Within rev-vdW-DF2, LiAs₁₅F₇₉B (#156) is found to have a net spin moment of 0.0 Bohr magnetons per atom.

InPt₂Cs₂ (#71) was studied in r2SCAN+rVV10, where its density equals 8.50 g cm⁻³, its energy above the lowest-energy combination of other phases equals 66 meV/atom, its cohesive energy (E_coh) equals 3.54 eV/atom and its total DOS at the Fermi energy equals 0.36 per eV per atom.

Within PBEsol, a dilute Cu solute in Hf2Zr2TiC3N2 (C2/m) is found to have an enthalpy of dissolution per Cu atom of 2.36 eV, a Cu solution enthalpy at saturation of 2.36 eV, a Cu impurity relaxation volume Ω_rel of 8.3 Å^3 and a change in heat of solution ΔH_sol on going from the elemental reference to saturation of 0.00 eV.

AlGaAs₂ (#160) was studied in HSE06+D3, where its ΔHf equals -0.5 eV/atom.

MgGeV2O8 (C2/m) (compare: mixture) was studied in LDA, where its V0 (LDA) equals 11.24 Å^3/atom and its E_f (LDA) equals -2.535 eV/atom.

The (100) surface of Li₂Ca(CO₃)₂·2H₂O (#14) was studied in band alignment in G0W0 (on r2SCAN's bands), where its G₀W₀ ionisation potential (IP) equals 8.27 eV and its electron affinity from one-shot GW equals -0.57 eV.

Within r2SCAN+rVV10, pyrite-type platinum dibismuthide is found to have a density of 13.29 g cm⁻³, an energy above the lowest-energy combination of other phases of 7 meV/atom, a cohesive energy (E_coh) of 3.97 eV/atom and a total DOS at the Fermi energy of 0.27 per eV per atom. Measurements on PtBi2 (Pa-3) find a density of 13.526 g/cm³ (pyrite, 298 K).

Within r2SCAN+rVV10, Zn₄Pd₆Rh₄CsAs₄ (#65) is found to have a surface energy γ of the lowest-energy face in its most stable termination of 0.47 J/m^2.

Si₃As₂H₆ (#199) was studied in r2SCAN, where its elastic shear modulus equals 2 GPa and its Young's modulus equals 5 GPa.

Within r2SCAN+rVV10, lithium aluminum ditelluride (#115) (face: (0 0 1)) is found to have a relative area of the {001} form in the equilibrium morphology of 11 %.

Zr₂Hf₂₃Be₂₄Te₂₄ (#25) was studied in r2SCAN+rVV10, where its bulk modulus B0 equals 55 GPa.

silver fluoborate (#82) was studied in HSE06, where its theoretical smallest valence-to-conduction band separation at the same k-point equals 5.19 eV and its bandgap calculated with spin–orbit coupling (SOC) equals 5.08 eV.

ZnTaAsO6 (P312) was studied in r2SCAN, where its density equals 7.10 g cm⁻³, its energy above the lowest-energy combination of other phases equals 133 meV/atom and its cohesive energy (E_coh) equals 5.25 eV/atom.

Mo₁₇Hf₃FeNiS₃₉ (#1) was studied in r2SCAN, where its volume equals 19 Å^3/atom.

Within r2SCAN, gadolinium titanium tantalate (#14) is found to have a ΔHf of -3.5 eV/atom.

Sn₄SrBa₃O₁₂ (#47) was studied in r2SCANh, where its ΔHf equals -2.5 eV/atom.